Calculated properties

Q: What does r2SCAN give for BaCaGeO4 (space group P21/m)?
A: The C46 is -5.8 GPa.

Q: What does r2SCAN give for cubic BaAu<sub>4</sub>Bi (space group #216)?
A: The unscreened intraband plasma energy is 3.61 eV, the lowest plasmon energy is 9.70 eV, the interband threshold energy E<sub>ib</sub> is 0.43 eV, the plasmonic quality factor −ε<sub>1</sub>/ε<sub>2</sub> at 633 nm is 0.04, the solar absorptance α<sub>s</sub> (opaque) is 45 % and the visible light transmittance of a 10 nm film is 25 %.

Q: What does r2SCAN give for MgRuGe4 (space group I4/mcm)?
A: The mean net atomic charge of Mg from Bader analysis is 1.61 e, the mean net atomic charge of Ru from Bader analysis is -0.82 e and the mean net atomic charge of Ge from Bader analysis is -0.20 e.

Q: What does r2SCAN give for monoclinic LaFeAl (space group #12) (remark: metallic, and in good metals electrons carry most of the heat)?
A: The B/G is 1.82, the speed of longitudinal sound waves is 4.17 km/s, the sound velocity v<sub>T</sub> (shear mode) is 2.35 km/s, the average elastic wave velocity v<sub>m</sub> is 2.61 km/s, the Debye characteristic temperature is 278 K and the minimum lattice thermal conductivity is 0.63 W m-1 K-1.

Task: estimate the r2SCAN+rVV10 result for LiSn2IBr4 (space group C2/m).
Answer: electron band mass 0.57 m_0

Q: What does r2SCAN give for tetragonal HfSnSb (space group #129)?
A: The (ρλ)_max (worst transport axis) is 49.7 ×10⁻¹⁶ Ω m².

Q: What does r2SCAN give for trigonal Sc<sub>4</sub>C (space group #164)?
A: The imaginary dielectric function ε<sub>2</sub> (interband only) at 3 eV is 11 and the imaginary dielectric function ε<sub>2</sub> (interband only) at 5 eV is 5.4.

Task: estimate the r2SCAN result for La2PdSn8 (space group P4/mmm).
Answer: imaginary dielectric function ε<sub>2</sub> (interband only) at 0.5 eV 114, imaginary dielectric function ε<sub>2</sub> (interband only) at 0.75 eV 83, imaginary dielectric function ε<sub>2</sub> (interband only) at 1 eV 77, imaginary dielectric function ε<sub>2</sub> (interband only) at 1.25 eV 53, imaginary dielectric function ε<sub>2</sub> (interband only) at 1.5 eV 34 and imaginary dielectric function ε<sub>2</sub> (interband only) at 2 eV 22

Q: What does r2SCAN shifted to the HSE06 gap give for monoclinic TiP<sub>2</sub>O<sub>7</sub> (space group #4)?
A: The direct absorption onset at α = 1 μm⁻¹ is 4.73 eV, the calculated blueshift of the absorption onset from the bandgap is 0.09 eV, the direct absorption onset at α = 10 μm⁻¹ is 4.86 eV, the absorption coefficient at 589 nm from direct transitions is 0.00 per μm and the maximum theoretical PV efficiency for a 0.5-micrometer-thick absorber (direct absorption only) is 0.0 %.

Task: estimate the r2SCAN+U result for triclinic FeVMoO<sub>7</sub> (space group #2).
Answer: number of 2p electrons per oxygen atom in filled states 4.8 and occupied O 2p band center relative to the valence band maximum -2.21 eV

Q: What does r2SCAN give for tetragonal Sc<sub>2</sub>PdIn (space group #123)?
A: The average volume per atom is 20.2 Å^3/atom.

Q: What does HSE06 give for orthorhombic KNH<sub>2</sub>SO<sub>3</sub> (space group #57)?
A: The calculated bandgap is 7.15 eV.